Calculations on Sb-doped Zn$_2$SnO$_4$ (P$_{4122}$), 12.5% Sb_Zn, 3.1×10²¹ cm⁻³ (ordered array of neutral impurities, 4 nearest-neighbor O, pure host's r2SCAN lattice, local symmetry 2, spin-orbit coupling neglected) with HSE06 on r2SCAN geometries (remark: not checked against measurements; its carriers are neither clearly free nor bound) yield a calculated ⟨E⟩ − E$_v$ of the impurity band in the bandgap of 1.50 eV, a calculated offset from the valence band maximum to the bottom of the in-gap dopant band of 0.56 eV, a calculated energy above the VBM of the top of the impurity band in the bandgap of 1.80 eV, a fractional occupation of the impurity band in the band gap of 100 %, a proportion of the impurity-induced gap states residing on antimony of 32 % and a projection of the in-gap impurity band onto the atoms adjacent to Sb of 49 %.
With TASK on r2SCAN geometries, we obtain for crystalline AlP (F-43m) containing 6.25 Ge_P impurities per hundred P sites (1.5×10²¹ cm⁻³) (without spin-orbit coupling, periodic arrangement of neutral dopant atoms, undoped bulk r2SCAN cell dimensions) (remark: not checked against measurements; its carriers are neither clearly free nor bound; the valence band edge is ill-defined) a calculated ⟨E⟩ − E$_v$ of the impurity band in the bandgap of 0.23 eV, a calculated offset from the valence band maximum to the bottom of the in-gap dopant band of -0.08 eV, a calculated energy above the VBM of the top of the impurity band in the bandgap of 0.50 eV, a fractional occupation of the impurity band in the band gap of 76 %, a proportion of the impurity-induced gap states residing on germanium of 33 % and a projection of the in-gap impurity band onto the atoms adjacent to Ge of 15 %.